Computed values

Task: estimate the r2SCAN result for AlIrZr (Amm2).
Answer: net magnetic moment μ 0.00 μB/atom

Q: What does r2SCAN+rVV10 give for MgC2 (P42/mnm)?
A: The net magnetic moment μ is 0.00 μB/atom.

Task: estimate the HSE06+D3 result for Ga2MgSe2S2 (R-3m).
Answer: net magnetic moment μ 0.00 μB/atom

Task: estimate the PBEsol result for Zr4BN3 (Pm-3m).
Answer: net magnetic moment μ 0.00 μB/atom

Q: What does r2SCAN give for Ti2SrO5 (Cmcm)?
A: The net magnetic moment μ is 0.00 μB/atom.

Task: estimate the r2SCAN result for cubic perovskite Rh3ScB.
Answer: net magnetic moment μ 0.08 μB/atom

Task: estimate the r2SCAN result for Sc4Bi3Te (Pm-3m).
Answer: net magnetic moment μ 0.00 μB/atom

Task: estimate the r2SCAN result for FeHg4Ag8Ge3O16 (C2) (remark: the magnetic order is undecided).
Answer: net magnetic moment μ 0.12 μB/atom

Q: What does r2SCANh give for GaCdSbTe (R3m)?
A: The net magnetic moment μ is 0.00 μB/atom.

Q: What does HSE06 give for In2LiPSe2 (I-4m2)?
A: The net magnetic moment μ is 0.00 μB/atom.

Task: estimate the r2SCAN+U result for ilmenite-type MnSnO3 (R-3).
Answer: net magnetic moment μ 0.00 μB/atom

Q: What does r2SCAN+rVV10 give for Pr3AsBr3 (I4132) (remark: 4f moments left out)?
A: The net magnetic moment μ is 0.00 μB/atom.

Q: What does r2SCAN give for UPb3O6 (Pnma)?
A: The net magnetic moment μ is 0.00 μB/atom.

Task: estimate the r2SCAN+U result for ZnMoO4 (P2/c).
Answer: net magnetic moment μ 0.00 μB/atom

Task: estimate the r2SCAN result for Zr2CN (P4/mmm).
Answer: net magnetic moment μ 0.00 μB/atom

Task: estimate the r2SCAN+rVV10 result for FeKAs2O7 (P-1).
Answer: net magnetic moment μ 0.00 μB/atom